We ran HSE06 on O occupying one N site in a stack of orthorhombic-phase Hf0.5Zr0.5O2 between (111)-oriented TiN electrodes (in the electrode, 3.5 Å from interface 1, coordinated by 6 Ti, 6.3×10¹³ cm⁻²) (remark: one site in one model; run without spin; not checked against measurements) and found that its formation energy at the metal gate Fermi level, chemical potentials from O2 and N2 molecules is -1.60 eV.

We ran rev-vdW-DF2 on H2_ad → 2 H_ad on Rh(111) with a preadsorbed O layer of 9.9 atoms nm⁻² (periodic surface cell of 1.01 square nanometres) (remark: this method missed its lab check on clean surfaces' barriers; the layer rearranges into a higher form than its reference, and a lower one may exist; the search may have missed a lower arrangement of the layer; getting through the layer probably has a higher barrier; it binds differently on the clean surface) and found that its difference in gas-referenced transition-state energy between the covered and clean surfaces (covered − clean) is 0.81 eV.

We ran r2SCAN+rVV10 on AlN (wurtzite), La content 8.33% of cation sites ((0001) film, +1% epitaxial strain, one Al44La4N48 SQS supercell) and found that its crystallographic density is 3.711 g cm⁻³, its effective frequency of polar phonons polarized perpendicular to c is 577 cm-1 and its effective polar-mode frequency along the c-axis is 521 cm-1.

When the reaction SiMe3Cl → SiMe3* + Cl* (SiMe3Cl = chlorotrimethylsilane) on amorphous Al2O3 with 7.2 OH/nm² (1.11 nm² periodic slab model) is calculated with HSE06-D3(BJ)//r2SCAN+rVV10 (remark: not checked against measurements; one patch of a glass that a learned potential made; the slab has a lower form), the energy change of reaction from isolated reactants to adsorbed products is -0.55 eV.

When N diffusion along the Σ5 (310)[001] symmetric tilt grain boundary in bcc Mo is calculated with PBEsol (remark: the same calculation in r2SCAN missed its lab check), the Em(N_i) along [001] is 1.18 eV and the Em(N_i) along [1-30] is 1.23 eV.

When In on As's site in monoclinic As2Se3 (P21/c) (on the 4e site with 3 Se neighbours at a mean 2.42 Å) is calculated with HSE06 (remark: a further charge may be stable), the maximum stable charge state is 0.00 e.

We ran r2SCAN on glide on (110) with slip vector 1/2[1-10] in cubic InAs (#216) (remark: not checked against measurements) and found that its unstable stacking-fault energy, also relaxed sideways is 1016 mJ/m² and its fractional slip displacement at the energy maximum, with lateral as well as normal relaxation is 0.5.

When an O atom (bonded to 3 Ga; 2.63 Å from the defect) at interstitial H (charge +1; as a hydroxyl; nearest metals Ga at 2.4 Å, Ga at 2.5 Å, Ga at 2.7 Å, Ga at 3.1 Å and Ga at 3.3 Å) in amorphous-phase Ga2O3 is calculated with r2SCAN (remark: such values missed their lab check; a learned potential made the glass; includes a lasting rearrangement of the glass), the ¹⁷O QCC (C_Q) is 5.63 MHz and the η (EFG) is 0.56.

We ran r2SCAN+rVV10 on a freestanding HfO2 membrane with (011) faces and 8 cation layers, derived from the polar oIII polymorph (Pca2_1) (polar axis ∥ c, O→N substitution on the (+) face and H⁺ added on the (−) face, 1 each per cell (37 Å²)) (remark: not checked against measurements; sensitive to the arrangement of H; the k-mesh can miss a band edge) and found that its electron affinity E_vac − EC (bulk EC, surface with positive bound polarization charge) is 1.45 eV and its Eea relative to the bulk conduction-band edge (negatively polarised face) is 1.16 eV.

When an In atom (with a share of the trapped electrons; neighbours O at 2.15, 2.20, 2.24, 2.25 and 2.27 Å; nearest metal In at 3.13 Å; 1.78 Å from the defect) at an O vacancy (charge 0; the missing O was bonded to 3 In; nearest metals In at 1.8 Å, In at 1.8 Å, In at 2.1 Å, Ga at 3.6 Å and Zn at 3.7 Å) in non-crystalline In–Ga–Zn oxide with [In]:[Ga]:[Zn] = 3:1:2 is calculated with LAK ΔSCF on r2SCAN geometries (remark: not checked against measurements; a learned potential made the glass), the In 3d core-level binding energy shift relative to the In average in the defect-free film is -0.08 eV.

When the gas-phase reaction MoF5(hmds) → MoF5 + hmds (hmds: bis(trimethylsilyl)amido) is calculated with PBE0-D3(BJ) (remark: not checked against measurements), the bond-breaking enthalpy at 298 K is 230.4 kJ/mol and the ΔS_rxn at 298 K and 1 bar is 241 J/(mol K).

We ran HSE06 on a missing Si atom close to the SiO2/Si(110) heterointerface (Δz = 6.7 Å into Si from interface 1, site with coordination 4 (all Si)) (remark: one site in one model) and found that its net spin moment of the cell at charge -2 is 0.00 μ_B and its nearest Si–Si spacing across the vacancy for q = -2 is 2.62 angstrom.

We ran r2SCAN on ZnO (wurtzite), Cd content 8.33% of cation sites (zero stress, single Zn44Cd4O48 SQS, homogeneous polarization switching via the nonpolar h-BN-like phase) (remark: not checked against measurements) and found that its switching barrier Eb is 114.9 meV per formula unit, its ΔE between final and initial polarization states, E_final − E_initial, with dopants kept on their original sites is 0.0 meV per formula unit and its Ps = ΔP/2 along the c axis is 82.7 μC cm⁻².

We ran ωB97X-D3(BJ) on the gas-phase transition state en route from MoO2Cl2 and HCHO to the addition product Mo(HCOO)(OH)Cl2 (triplet pathway, step 2 of 2) and found that its modulus of the imaginary frequency ω‡ is 2122 cm-1, its q_Hirshfeld (first reactant fragment) is -0.10 e and its excess of spin-up over spin-down electrons on the first reactant's atoms is 1.27.

When V_O near the SiO2/4H-SiC(1-100) interface (site in the amorphous SiO2 film, 4.6 Å off interface 2, CN = 2 (Si)) is calculated with HSE06 (remark: one site in one model), the net spin moment of the cell at charge +2 is 0.00 μ_B and the nearest Si–Si spacing across the vacancy for q = +2 is 7.02 angstrom.

When SF4 adsorbed on bare anatase TiO2(101) (coverage 0.86 per nm², reacted: split into SF3 (on O) and F (on Ti), 1 S-F bond opened) is calculated with r2SCAN+rVV10 (remark: not checked against measurements), the reactive chemisorption energy, gas-phase reference (negative = exothermic) is -1.17 eV.